Computed values

| compound | case | method | remark | result |
|---|---|---|---|---|
| HF-covered hydroxylated α-Al<sub>2</sub>O<sub>3</sub>(0001) (bridging OH 15.3 nm⁻², HF 2.9 nm⁻²) | A = 1.37 nm² per surface cell | r²SCAN+rVV10 | a rebuilt layer, which a real surface needn't reach | mean Bader charge (added H bonded to 1 O) 0.61 e; mean H-O bond length (added H bonded to 1 O) 0.977 Å |
| molybdenum (110) surface, bare before adsorption, with 7.2 × 10¹⁴ Cl atoms/cm² adsorbed | A = 0.84 nm² per surface cell | r²SCAN+rVV10 | - | mean Bader charge (added Cl bonded to 3 Mo) -0.62 e; mean Cl-Mo bond length (added Cl bonded to 3 Mo) 2.560 Å |